With HSE06, we obtain for tetragonal Au5 Cu1 in No. 123 a mean density of states in a window of roughly ±0.2 eV centred on E_F of 0.209 states/eV per atom.
Calculations on Lu4Au3Li in P4/mmm with r2SCAN yield a formation energy per atom of -0.68 eV atom⁻¹.
Calculations on ZrS3 in P21/m with PET-OMat-S+D3(BJ) (machine-learned potential) yield a lowest ω_opt(Γ) (< 0 if imaginary) of 74.83 cm-1.
Calculations on tetragonal Ba2 S2 Se2 Ta1 in No. 139 with PBEsol yield a formation energy per atom of -1.67 eV atom⁻¹.